Computed values

N substituting for the Si atom at a dangling-bond site (three Si back bonds) near the Al2O3/Si(001) interface (distance from interface 2 0.6 Å, within Si, underside (001) face adjoining Al2O3) was studied in HISS (remark: one site in one model; not checked against measurements), where its passivation reaction energy (negative if exothermic) exchanging atoms with N2 molecules and Si (Fermi level at mid-gap of Si) equals -0.87 eV. Within HISS, a Si dangling bond (backed by three Si, a centre of the Pb family) with N in place of the Si near the interface of Si4O5N2 on Si(001) (0.9 Å into the Si from interface 1) (remark: one site in one model; not checked against measurements) is found to have a passivation reaction energy (negative if exothermic) exchanging atoms with N2 molecules and Si (Fermi level at mid-gap of Si) of -1.16 eV.